Calculated properties

With r²SCAN+U and HSE06, we obtain for ZnFeO(PO4) [Cc, #9] a square of the largest thickness-shear coupling factor k of 9.7 %, a maximum effective transverse piezoelectric coefficient e31,f of 1.24 C m⁻² and a largest energy harvesting figure of merit e31,f²/ε of 10.9 GPa.

With HSE06+SOC, we obtain for electrons in BaAg2SiTe3Se [P1] an absolute Seebeck coefficient S(T = 300 K) at doping level N = 1e+18 cm⁻³ of -373 μV/K, an absolute Seebeck coefficient S(T = 300 K) at doping level N = 1e+19 cm⁻³ of -184 μV/K and an absolute Seebeck coefficient S(T = 300 K) at doping level N = 1e+20 cm⁻³ of -54 μV/K.

With r²SCAN, we obtain for CaBi6O4(PO4)4 [P-1, #2] a mass-specific isochoric heat capacity at 298 K of 0.321 J/(g K).

Calculations on Ni2MnGeO6 [R3, #146] with r²SCAN+U yield a single-axis rms displacement u_rms (Ni, 298 K) of 0.059 Å, a single-axis rms displacement u_rms (Mn, 298 K) of 0.051 Å, a single-axis rms displacement u_rms (Ge, 298 K) of 0.054 Å and a single-axis rms displacement u_rms (O, 298 K) of 0.064 Å.

Calculations on W2MoSe6 [P3m1, #156] with r²SCAN and r²SCAN+rVV10 yield a high-frequency dielectric constant ε∞ of 11.5, an ionic part of the relative permittivity of 0.18, a refractive index n of 3.39, a Δn of 1.437, a below-gap reflectance of 0.297 and an electronic polarizability αe of 35.6 Å³ per formula unit.

With r²SCAN+U, we obtain for Co(SO4)F [P-1, #2] (for T = 600 K) a single-grain lattice thermal conductivity κl (a axis, 100 nm grain) of 1.6 W/m-K, a κL along b in a single 100 nm grain of 1.6 W/m-K and a κL ∥ c (within one 100 nm grain) of 1.9 W/m-K.

Calculations on RbDy(SO4)2 [Pnna, #52] (for T = 600 K) with r²SCAN yield a median mean free path of heat-carrying phonons of 7.7 nm, a κ-weighted median phonon speed of 2.0 km s⁻¹ and a median relaxation time of heat-carrying phonons of 3.7 ps.

Calculations on CoCrSe2 [Pmm2, #25] (for T = 300 K) with r²SCAN+rVV10 yield a phonon frequency below which 50% of the heat is carried for a grain size of 100 nm of 56 cm^-1 and a phonon frequency below which 90% of the heat is carried for a grain size of 100 nm of 125 cm^-1.

Calculations on TeSe [P1, #1] with r²SCAN and r²SCAN+rVV10 yield a refractive index n for polarisation along θ = 73° from z, φ = 49° from x of 3.916, a refractive index n for polarisation along θ = 84° from z, φ = 141° from x of 3.952 and a refractive index n for polarisation along θ = 18° from z, φ = −111° from x of 4.921.

Calculations on mobile electrons in MgZnSeS [R3m, #160] with HSE06+SOC yield an absolute Seebeck coefficient S(T = 300 K) at doping level N = 1e+18 cm⁻³ of -277 μV/K, an absolute Seebeck coefficient S(T = 300 K) at doping level N = 1e+19 cm⁻³ of -109 μV/K and an absolute Seebeck coefficient S(T = 300 K) at doping level N = 1e+20 cm⁻³ of -28 μV/K.

Calculations on Be2PN3 [Cmc21, #36] with r²SCAN yield a square of the largest thickness-shear coupling factor k of 0.3 %, a maximum effective transverse piezoelectric coefficient e31,f of 0.21 C m⁻² and a largest energy harvesting figure of merit e31,f²/ε of 0.6 GPa.

Calculations on MnSbSe4 [P2/m, #10] (for T = 600 K) with r²SCAN+rVV10 yield a phonon frequency below which 50% of the heat is carried for a grain size of 100 nm of 60 cm^-1 and a phonon frequency below which 90% of the heat is carried for a grain size of 100 nm of 104 cm^-1.

Calculations on valence-band holes in hexagonal HfB2 with HSE06+SOC yield an absolute Seebeck coefficient S(T = 600 K) at doping level N = 1e+18 cm⁻³ of -20 μV/K, an absolute Seebeck coefficient S(T = 600 K) at doping level N = 1e+19 cm⁻³ of -20 μV/K, an absolute Seebeck coefficient S(T = 600 K) at doping level N = 1e+20 cm⁻³ of -20 μV/K and an absolute Seebeck coefficient S(T = 600 K) at doping level N = 1e+21 cm⁻³ of -25 μV/K.

With r²SCAN+SOC, we obtain for Zn2GeSiAs4 [I-42m, #121] (remark: The undoped crystal's own electrons and holes change the coefficient by 10 μV/K or more up to 10¹⁹ per cm³ at 300 K, up to 10²⁰ at 600 K and up to 10²⁰ at 900 K, and the second set's often at heavier doping and lower temperature too. Those values, of which some even have their sign reversed, hang on the overlap, and on giving electrons and holes the same relaxation time. r2SCAN can close a real gap. HSE06 gives these bands a gap of 0.35 eV) an electrical conductivity per relaxation time σ/τ of the undoped material at 300 K of 1.0 ×10¹⁸ per Ω m s, an electrical conductivity per relaxation time σ/τ of the undoped material at 600 K of 3.2 ×10¹⁸ per Ω m s and an electrical conductivity per relaxation time σ/τ of the undoped material at 900 K of 6.4 ×10¹⁸ per Ω m s.

With PBEsol+SOC, we obtain for ZrPtCu4 [F-43m, #216] a highest phonon energy ħω_max of 44 meV.

Calculations on BaLaCuS3 [Pnma] (at 600 K) with r²SCAN+rVV10 yield a median mean free path of heat-carrying phonons of 10 nm, a κ-weighted median phonon speed of 2.0 km s⁻¹ and a median relaxation time of heat-carrying phonons of 5.0 ps.

Calculations on Sr3MgCoO6 [C2/c, #15] with r²SCAN+U and HSE06 yield a static relative permittivity of 12.1.

With r²SCAN, we obtain for cubic double perovskite Ba2ScTaO6 a single-axis rms displacement u_rms (Ba, 0 K) of 0.035 Å, a single-axis rms displacement u_rms (Sc, 0 K) of 0.039 Å, a single-axis rms displacement u_rms (Ta, 0 K) of 0.026 Å and a single-axis rms displacement u_rms (O, 0 K) of 0.059 Å.

With r²SCAN, we obtain for lacunar spinel GaTa4Se8 (remark: has imaginary modes; without LO-TO splitting) an ω_max(Γ) of 278 cm^-1.

Calculations on Nd2Fe2O3Se2 [I4/mmm, #139] (for T = 600 K) with r²SCAN yield a median speed of heat-carrying phonons along the lowest-κ direction of 1.4 km s⁻¹ and a median lifetime of heat-carrying phonons along the direction of lowest thermal conductivity of 4.5 ps.

Calculations on Al2SnO4F2 [Pnma, #62] (for T = 600 K) with r²SCAN yield a single-grain lattice thermal conductivity κl (a axis, 100 nm grain) of 3.4 W/m-K, a κL along b in a single 100 nm grain of 3.8 W/m-K and a κL ∥ c (within one 100 nm grain) of 3.2 W/m-K.

Calculations on InGa2N3 [Cc, #9] with r²SCAN (remark: signs depend on the cell's orientation) yield a piezoelectric charge constant (d11) of 1.7 pC/N, a piezoelectric charge constant (d12) of -1.8 pC/N, a piezoelectric charge constant (d13) of 0.1 pC/N, a piezoelectric charge constant (d15) of 1.7 pC/N, a piezoelectric charge constant (d24) of 1.6 pC/N and a piezoelectric charge constant (d26) of -3.5 pC/N.

With r²SCAN, we obtain for aragonite-type EuCO3 (for T = 300 K) a median mean free path of heat-carrying phonons of 18 nm, a κ-weighted median phonon speed of 2.3 km s⁻¹ and a median relaxation time of heat-carrying phonons of 7.1 ps.

With HSE06+SOC, we obtain for mobile electrons in cubic Na3SbS4 an absolute Seebeck coefficient S(T = 600 K) at doping level N = 1e+18 cm⁻³ of -603 μV/K, an absolute Seebeck coefficient S(T = 600 K) at doping level N = 1e+19 cm⁻³ of -407 μV/K, an absolute Seebeck coefficient S(T = 600 K) at doping level N = 1e+20 cm⁻³ of -226 μV/K and an absolute Seebeck coefficient S(T = 600 K) at doping level N = 1e+21 cm⁻³ of -103 μV/K.

Calculations on valence-band holes in AgZn2InTe4 [I-42m, #121] with HSE06+SOC yield a (PF/τ)_max (300 K) of 5.6 ×10¹⁰ W/(m K² s), a (PF/τ)_max (600 K) of 16 ×10¹⁰ W/(m K² s) and a (PF/τ)_max (900 K) of 30 ×10¹⁰ W/(m K² s).

With HSE06+SOC, we obtain for valence-band holes in Li2B6O9F2 [Cc, #9] (remark: The holes are so heavy that they may hop rather than move in bands, which the calculation assumes) a (PF/τ)_max (300 K) of 6.4 ×10¹⁰ W/(m K² s), a (PF/τ)_max (600 K) of 6.5 ×10¹⁰ W/(m K² s) and a (PF/τ)_max (900 K) of 6.2 ×10¹⁰ W/(m K² s).

Calculations on MgSnN2 [I-42d] with r²SCAN yield an average second-order on-site IFC of Mg atoms of 172 N/m, an average second-order on-site IFC of Sn atoms of 361 N/m and an average second-order on-site IFC of N atoms of 244 N/m.

With r²SCAN, we obtain for Ca2MgSi2O7 [P-421m] a high-frequency dielectric constant ε∞ of 2.75, an ionic part of the relative permittivity of 7.94, a refractive index n of 1.66, a Δn of 0.008, a below-gap reflectance of 0.061 and an electronic polarizability αe of 13.4 Å³ per formula unit. When it is measured, the refractive index is 1.65 (akermanite, at 589 nm, single value) and the size of the birefringence is 0.006 (åkermanite).

With r²SCAN+rVV10, we obtain for CuAu-ordered CuAlSe2 [P-4m2] (at 300 K) a frequency at 50% cumulative lattice thermal conductivity of 36 cm^-1 and a frequency at 90% cumulative lattice thermal conductivity of 95 cm^-1.

With r²SCAN, we obtain for monoclinic Cd(OH)2 (remark: signs depend on the cell's orientation) an e31 component of the piezoelectric stress tensor of 0.15 C m⁻², an e32 component of the piezoelectric stress tensor of -0.26 C m⁻², an e33 component of the piezoelectric stress tensor of -0.39 C m⁻² and an e35 component of the piezoelectric stress tensor of -0.32 C m⁻².

With GGA-PBEsol, we obtain for C15 GdFe2 [Fd-3m] an intrinsic resistivity at 300 K of 29.0 uOhm cm.

With r²SCAN+rVV10, we obtain for InGaSeS [P-3m1] a S c-axis RMS displacement at 298 K of 0.136 Å and a u_rms of S perpendicular to c at 298 K of 0.110 Å.